Calculated properties

formula; space group; system; method; remark; result
GeSi₁₁; Cm; Va_Si[0] center (site 9 of 11), 36-atom supercell; MS2; -; calculated HOMO-LUMO gap 0.000 eV
stannite Cu2CdSnS4; I-42m; neutral Cd vacancy, 32-atom cell; LDA; -; calculated HOMO-LUMO gap 0.000 eV
WMoO₆; P4mm; P_O center (next to 1 W), 4.17% P doping, +1.5% biaxial strain in the (001) plane; PBEsol; doubtful: the moment doesn't fit the electron count, so bands are partly filled on this k-mesh; calculated HOMO-LUMO gap 0.000 eV
InNbO4; P2/c; Sn substituting for Nb, 1 in 4; B3LYP; -; "calculated HOMO-LUMO gap 0.000 eV; total spin magnetic moment of the cell 1 Bohr magnetons; max. atomic spin moment ms 0.295 Bohr magnetons"